Calculations on MnIn2Ti2S6 in C2/m with r2SCAN yield a m(Mn) of 4.20 μ_B and a m(Ti) of 0.15 μ_B.

Calculations on Ba3MnTi2O8 in P-3m1 with r2SCAN+U yield a m(Mn) of 4.25 μ_B and a m(Ti) of 0.04 μ_B.